Simulation summary

Compound	Space group	System	experiment	Method	E_f [eV per atom]
YV0.75Cr0.25O3	Pnma	randomly substituted solid solution	-	r2SCAN+U	-3.27
ordered Hf0.5Zr0.5Se2	C2/m	-	-	r2SCAN+rVV10	-1.55
CrBaF5	P2_12_12_1	-	-	r2SCAN+U	-3.62
Bi1.917V0.083Te3	R-3m	randomly substituted solid solution	-	r2SCAN+rVV10	-0.27
CrYI6	C2	-	-	r2SCAN+U+rVV10	-1.07
ordered In0.5Al0.5S	C2/m	-	-	r2SCAN+rVV10	-0.89
orthorhombic Ba2SiO4	-	-	formation enthalpy = -2287.8 kJ/mol (298 K)	DFT (r2SCAN)	-3.26
Cu2In2SiS6	Cc	-	-	DFT (r2SCAN)	-0.63
BaGe2As2	P42mc	-	-	r2SCAN+rVV10	-0.63
Zn0.75Mg0.25V2O4	I41/a	random alloy	-	r2SCAN+U	-2.43
Pb2Sb2Te5	P-3m1	-	-	r2SCAN+rVV10	-0.28
La2BiN	P4/nmm	-	-	r2SCAN+rVV10	-1.52
V3TiO9	C2/c	-	-	DFT (r2SCAN)	-2.69
Ba0.1Ca0.9WO4	I41/a	random alloy	-	DFT (r2SCAN)	-2.87
V6SrO11	P6_3/mmc	-	-	DFT (r2SCAN)	-2.78
SrO2	I4/mmm	-	formation enthalpy = -641.42 kJ/mol, or -2.216 eV/atom (298 K)	DFT (r2SCAN)	-2.09
Ti3Al0.25In0.75C	Pm-3m	randomly substituted solid solution	-	DFT (r2SCAN)	-0.65
Ca0.892Mg0.108O	Fm-3m	random alloy	-	DFT (r2SCAN)	-3.15
Hg0.971Sr0.029Se	F-43m	randomly substituted solid solution	-	r2SCAN+rVV10	-0.28
Ge0.625Ag0.375S	Pnma	randomly substituted solid solution	-	r2SCAN+rVV10	-0.20
CuCdAlS3	Cm	-	-	DFT (r2SCAN)	-0.89
MoIr0.5Rh0.5	Pmma	randomly substituted solid solution	-	DFT (r2SCAN)	-0.27
ZrGeSi	Cmcm	random alloy	-	DFT (r2SCAN)	-0.63
NaH2Cl	Cmcm	-	-	r2SCAN+rVV10	-1.00